Calculated properties

compound, system, method, "nearest-neighbour distance dNN of Rh (neighbour: C), charge +1 [Å]", "Rh off-site displacement, q = +1 [Å]", "nearest-neighbour distance dNN of Rh (neighbour: C), charge 0 [Å]", "Rh off-site displacement, q = 0 [Å]", "nearest-neighbour distance dNN of Rh (neighbour: C), charge -1 [Å]", "Rh off-site displacement, q = -1 [Å]"
diamond (C), Rh_C defect, DD-RSH-CAM, 1.80, 0.02, 1.81, 0.11, 1.80, 0.25